DFT results

CuZn (R-3m, rhombohedral) | PBE+D4 | calculated band gap 0.00 eV; vs lab value: CuZn (Pm-3m): band gap = 0 eV (metallic, no gap)
ordered Ga0.5Al0.5N (P3m1, trigonal), -1% equibiaxial strain in (0001) | PBE+D3(BJ) | calculated band gap 2.60 eV
InAlO3 (R-3c) | revPBE+D3(BJ) | calculated band gap 2.15 eV
C2GePb3 (Imm2, orthorhombic) | vdW-DF-C09 | calculated band gap 0.00 eV
CaF2 (Fm-3m, cubic) | HSE06@PBE | calculated band gap 9.20 eV; vs lab value: band gap = 12.0 eV (fluorite)
Co3GaN (Pm-3m, cubic) | WC | calculated band gap 0.00 eV
ordered ZnS0.5Se0.5 (P-4m2, tetragonal), uniaxially strained by -1.2% along [001] | GGA-PBE | calculated band gap 1.51 eV
CuRh2 (I4/mcm, tetragonal) | DFT-LDA | calculated band gap 0.00 eV